Simulation summary

| crystal | space group | functional | direct absorption edge (α = 1 μm⁻¹) [eV] | calculated onset energy in excess of the band gap Eg [eV] | direct absorption edge (α = 10 μm⁻¹) [eV] | direct absorption coefficient at 589 nm [per μm] | maximum theoretical PV efficiency for a 0.5-micrometer-thick absorber (direct absorption only) [%] |
|---|---|---|---|---|---|---|---|
| AgPd(BF4)F2 | P1 | r2SCAN shifted to the HSE06 gap | 3.10 | 0.03 | 3.13 | 0.00 | 3.5 |